{"formula": "monoclinic Na2NiZnO4", "sg": "No. 10", "case": "uniaxially strained by +2.4% along [100], zero transverse strain", "xc": "PBEsol+DMFT", "largest screened d-shell local moment in the paramagnetic phase [μB]": 0.243, "largest instantaneous d-shell magnetic moment [μB]": 1.214, "mass enhancement factor": 1.204}
{"formula": "PdAs2", "sg": "C2/c", "xc": "PBEsol+DMFT", "largest screened d-shell local moment in the paramagnetic phase [μB]": 0.000, "largest instantaneous d-shell magnetic moment [μB]": 0.759}
{"formula": "cubic K2ScRuO6", "sg": "No. 225", "case": "lattice parameters set to K2LaRuO6 values", "xc": "PBEsol+DMFT", "largest screened d-shell local moment in the paramagnetic phase [μB]": 0.523, "largest instantaneous d-shell magnetic moment [μB]": 1.782, "mass enhancement factor": 1.264}
{"formula": "orthorhombic Fe5Ga", "sg": "No. 65", "xc": "PBEsol+DMFT", "largest screened d-shell local moment in the paramagnetic phase [μB]": 2.230, "largest instantaneous d-shell magnetic moment [μB]": 2.566}
{"formula": "monoclinic CoNi3", "sg": "No. 12", "xc": "PBEsol+DMFT", "largest screened d-shell local moment in the paramagnetic phase [μB]": 0.950, "largest instantaneous d-shell magnetic moment [μB]": 1.660, "mass enhancement factor": 2.265}
{"formula": "orthorhombic ZrV5", "sg": "No. 65", "xc": "PBEsol+DMFT", "largest screened d-shell local moment in the paramagnetic phase [μB]": 0.725, "largest instantaneous d-shell magnetic moment [μB]": 2.030, "mass enhancement factor": 1.424}
{"formula": "orthorhombic FeNi4", "sg": "No. 71", "case": "+3% (100) biaxial strain", "xc": "PBEsol+DMFT", "largest screened d-shell local moment in the paramagnetic phase [μB]": 2.488, "largest instantaneous d-shell magnetic moment [μB]": 2.740}
{"formula": "rhombohedral Na2LiRhCl6", "sg": "No. 146", "case": "+1.6% uniaxial deformation along [0001]", "xc": "PBEsol+DMFT", "largest screened d-shell local moment in the paramagnetic phase [μB]": 0.000, "largest instantaneous d-shell magnetic moment [μB]": 1.082}
{"formula": "TiSe2", "sg": "R3m", "xc": "PBEsol+DMFT", "largest screened d-shell local moment in the paramagnetic phase [μB]": 0.077, "largest instantaneous d-shell magnetic moment [μB]": 1.471, "mass enhancement factor": 1.088}
{"formula": "cubic IrRhZnGa", "sg": "No. 216", "xc": "PBEsol+DMFT", "largest screened d-shell local moment in the paramagnetic phase [μB]": 0.025, "largest instantaneous d-shell magnetic moment [μB]": 1.129, "mass enhancement factor": 1.050}
{"formula": "tetragonal HfTiLi2", "sg": "No. 99", "case": "lattice parameters set to HfTiAg2 values", "xc": "PBEsol+DMFT", "largest screened d-shell local moment in the paramagnetic phase [μB]": 0.278, "largest instantaneous d-shell magnetic moment [μB]": 1.732, "mass enhancement factor": 1.153}
{"formula": "orthorhombic RuGa2", "sg": "No. 70", "xc": "PBEsol+DMFT", "largest screened d-shell local moment in the paramagnetic phase [μB]": 0.031, "largest instantaneous d-shell magnetic moment [μB]": 1.461}
{"formula": "rhombohedral Zr2VMn", "sg": "No. 166", "case": "lattice parameters set to Zr2VW values", "xc": "PBEsol+DMFT", "largest screened d-shell local moment in the paramagnetic phase [μB]": 2.258, "largest instantaneous d-shell magnetic moment [μB]": 2.744}
{"formula": "Ba2CuO3", "sg": "Immm", "xc": "PBEsol+DMFT", "largest screened d-shell local moment in the paramagnetic phase [μB]": 0.051, "largest instantaneous d-shell magnetic moment [μB]": 0.682, "mass enhancement factor": 1.185}
{"formula": "RuIrNiAl3", "sg": "P3m1", "xc": "PBEsol+DMFT", "largest screened d-shell local moment in the paramagnetic phase [μB]": 0.087, "largest instantaneous d-shell magnetic moment [μB]": 1.346, "mass enhancement factor": 1.151}
{"formula": "Mo2CSi", "sg": "Pmn21", "xc": "PBEsol+DMFT", "largest screened d-shell local moment in the paramagnetic phase [μB]": 0.102, "largest instantaneous d-shell magnetic moment [μB]": 1.745, "mass enhancement factor": 1.099}